{"compound": "monoclinic GaAlRh₂Ir₂Ca₄", "space_group": "C2, #5", "method": "DFT (PBEsol)", "ΔEf [eV atom⁻¹]": -0.56}
{"compound": "HfTiPdCu", "space_group": "P4mm", "system": "(110) surface, 6.8 Å film", "method": "MGGAC", "density of states N(E) averaged over approximately EF ± 0.2 eV [states/eV per atom]": 0.754}
{"compound": "orthorhombic Rh₂Ru₄NbTa", "space_group": "Pmm2, #25", "system": "neutral missing niobium atom (V_Nb), 32 atoms/cell", "method": "DFT (r2SCAN)", "density of states N(E) averaged over approximately EF ± 0.4 eV [states/eV per atom]": 1.003}
{"compound": "tetragonal VBi₂SbO₈", "space_group": "I4̄, #82", "method": "DFT (PBEsol)", "volume per atom [Å^3/atom]": 13.1}
{"compound": "PtCuAl", "space_group": "P-3m1", "system": "(11-20) surface, 8.5 Å film", "method": "hybrid DFT (HSE06)", "density of states N(E) averaged over approximately EF ± 0.2 eV [states/eV per atom]": 0.278}
{"compound": "(112̄0)-oriented rhombohedral Zn₂Hg₂CdS₅ surface", "space_group": "R3m, #160", "system": "6.0 Å thick", "method": "HSEsol+SOC", "theoretical VBM–CBM gap [eV]": 2.43}
{"compound": "RhFe₂Zr₃", "system": "(110) thin film, ~9 Å slab cut parallel to {110} of the cubic parent structure, with Ni occupying the outermost Fe sites", "method": "hybrid DFT (HSE06)", "remark": "doubtful", "vacuum work function [eV]": 3.82}
{"compound": "monoclinic AlB₆N₇", "space_group": "C2, #5", "system": "neutral missing nitrogen atom (V_N) (site 3 of 4), 56-atom supercell, referenced to the pure elements", "method": "mBEEF", "remark": "doubtful: it includes the strain energy of another functional's geometry", "formation energy [eV]": 7.69}